DFT results

crystal & system & theory & remark & result \\
\hline
Hf$_{0.5}$Zr$_{0.5}$O$_{2}$ (polar orthorhombic Pca2₁) doped with Er on 6.25% of the cation sublattice and charge-balanced by vacancies on 1.56% of O sites & one Hf$_{15}$Zr$_{15}$Er$_{2}$O$_{63}$ quasi-random supercell as a single-domain (001) film, equibiaxial strain of 0%, Voigt axes set with 1 on the long axis and 3 on the polarization vector counted from the fluorite structure & r2SCAN & not checked against measurements & elastic constant C$_{11}$ 356 GPa; elastic constant C$_{22}$ 386 GPa; elastic constant C$_{33}$ 384 GPa; elastic constant C$_{23}$ 127 GPa; elastic constant C$_{13}$ 109 GPa; elastic constant C$_{12}$ 141 GPa \\
polar o-Hf$_{0.5}$Zr$_{0.5}$O$_{2}$ co-doped on the cation sublattice with Gd (12.5%) and Ta (12.5%) & zero stress, single Hf$_{12}$Zr$_{12}$Gd$_{4}$Ta$_{4}$O$_{64}$ SQS, single domain, axis 1 ∥ long axis, axis 3 ∥ P (fluorite reference) & HSE06 & not checked against measurements & elastic constant C$_{11}$ 284 GPa; elastic constant C$_{22}$ 380 GPa; elastic constant C$_{33}$ 368 GPa; elastic constant C$_{23}$ 121 GPa; elastic constant C$_{13}$ 78 GPa; elastic constant C$_{12}$ 110 GPa \\
wurtzite Al$_{0.75}$Sc$_{0.25}$N in which Mg replaces 6.25% of the cations and 2.08% of the N sites are left vacant for charge compensation & σ = 0, monodomain, single SQS configuration, Al$_{33}$Sc$_{12}$Mg$_{3}$N$_{47}$ & PBEsol & not checked against measurements & elastic constant C$_{11}$ 283 GPa; elastic constant C$_{12}$ 140 GPa; elastic constant C$_{13}$ 119 GPa; elastic constant C$_{33}$ 195 GPa; elastic constant C$_{44}$ 91 GPa \\
Hf$_{0.5}$Zr$_{0.5}$O$_{2}$ (polar orthorhombic Pca2₁) doped with Sc on 12.5% of the cation sublattice and charge-balanced by vacancies on 3.12% of O sites & zero stress, single Hf$_{14}$Zr$_{14}$Sc$_{4}$O$_{62}$ SQS, single domain, axis 1 ∥ long axis, axis 3 ∥ P (fluorite reference) & PBEsol & not checked against measurements & elastic constant C$_{11}$ 313 GPa; elastic constant C$_{22}$ 379 GPa; elastic constant C$_{33}$ 389 GPa; elastic constant C$_{23}$ 131 GPa; elastic constant C$_{13}$ 104 GPa; elastic constant C$_{12}$ 137 GPa \\